Simulation summary

[r2SCAN+rVV10 with HSE06 band edges] rock-salt NiO(100) on top of cubic CuBr(100): valence-band offset (film minus the substrate) = -0.99 eV, conduction-band offset (film minus the substrate) = 1.45 eV
[r2SCAN+rVV10 with HSE06 band edges] P21/c La2Si2O7(011) on F-43m ZnSe(110): valence-band offset (film minus the substrate) = -1.99 eV, conduction-band offset (film minus the substrate) = 2.62 eV
[r2SCAN+rVV10] tetragonal CdSnAs₂(101) on chalcopyrite-type ZnSnSb₂(101): work of separation (WoS) = 1.28 J/m2, minimum distance across the interface = 2.46 angstrom, interfacial dipole = 0.06 eV
[r2SCAN+rVV10] W5Si3-type Mo₅Si₃(101) with an Ag(111) overlayer: work of separation (WoS) = 2.43 J/m2, work of adhesion (lesser of the work of separation and twice the metal surface energy) = 2.43 J/m2, equilibrium contact angle = 16 deg, interface spacing = 2.03 angstrom
[r2SCAN+rVV10] cubic Laves phase NdMg₂(100) on L12 NbRh₃(100): work of interfacial separation = 3.54 J/m2, minimum interfacial distance = 2.65 angstrom, ΔΦ (film relative to the substrate) = -1.56 eV
[DFT-r2SCAN] Sm/BP(001) interface: interfacial energy = -0.34 J/m2
[r2SCAN+rVV10] Cmcm TiSi2(010) on F-43m BP(110) (remark: this method failed a lab check: work of separation): work of interfacial separation = 2.42 J/m2
[r2SCAN with hybrid band edges] amorphous Y₀.₆La₀.₄O₁.₅ on top of 4H-SiC (remark: a learned potential made the glass; this method failed a lab check: barrier for electrons): CBO (insulator relative to the semiconductor) = -0.07 eV
[r2SCAN+rVV10] rutile-type ZnF₂(110) with a TiN(001) overlayer: interface spacing = 2.07 angstrom
[r2SCAN+rVV10 with HSE06 band edges] cubic ScAs(100)/tetragonal AgGaS₂(110) (remark: this method failed a lab check: a barrier's change between two metals on one substrate): barrier height Φ_Bn = 0.90 eV, barrier height Φ_Bp = 1.37 eV
[r2SCAN+rVV10] rhombohedral CaCN₂(11-20) on orthorhombic InOF(111): work of interfacial separation = 1.47 J/m2, minimum interfacial distance = 2.11 angstrom, interfacial dipole = -2.00 eV
[r2SCAN+rVV10] cubic Li₂Te(110) on cubic CdTe(110): work of interfacial separation = 0.74 J/m2, minimum interfacial distance = 2.78 angstrom, interfacial dipole = -0.53 eV